GGA-PBEsol gives CaZn11 in I41/amd a mass density of 6.89 g cm⁻³, an E_hull (compound itself excluded from the hull) of -4 meV atom⁻¹ and an electronic density of states at the Fermi level N(E_F) of 0.18 per eV per atom.

r2SCAN+rVV10 gives SrAg4Ga2 in Cmmm a mass density of 7.75 g cm⁻³, an E_hull (compound itself excluded from the hull) of 27 meV atom⁻¹, an E_coh per atom of 3.19 eV/atom and an electronic density of states at the Fermi level N(E_F) of 0.38 per eV per atom.

r2SCAN+rVV10 gives ordered Bi2Se0.5S2.5 in C2/m a mass density of 6.36 g cm⁻³, an E_hull (compound itself excluded from the hull) of 102 meV atom⁻¹ and an E_coh per atom of 3.18 eV/atom.

r²SCAN gives AgGaO2 in Pna21 a mass density of 6.37 g cm⁻³, an E_hull (compound itself excluded from the hull) of 93 meV atom⁻¹ and an E_coh per atom of 4.15 eV/atom.

r²SCAN gives TiAs2 in Pnnm a mass density of 6.36 g cm⁻³, an E_hull (compound itself excluded from the hull) of 11 meV atom⁻¹, an E_coh per atom of 4.17 eV/atom and an electronic density of states at the Fermi level N(E_F) of 0.18 per eV per atom.

Experimentally, AlSb (F-43m) has a density of 4.26 g/cm³ (cubic, 298 K) and a cohesive energy of 3.6 eV per atom (enthalpy of atomisation). r²SCAN predicts that B3 aluminum antimonide has a mass density of 4.19 g cm⁻³, an E_hull (compound itself excluded from the hull) of -270 meV atom⁻¹ and an E_coh per atom of 3.34 eV/atom.

r2SCAN+rVV10 gives Cu2CdSnTe3S in Cm a mass density of 5.87 g cm⁻³, an E_hull (compound itself excluded from the hull) of 33 meV atom⁻¹ and an E_coh per atom of 3.23 eV/atom.

r2SCAN+rVV10 gives Li4Hf3S8 in R-3m a mass density of 4.93 g cm⁻³, an E_hull (compound itself excluded from the hull) of 76 meV atom⁻¹ and an E_coh per atom of 5.10 eV/atom.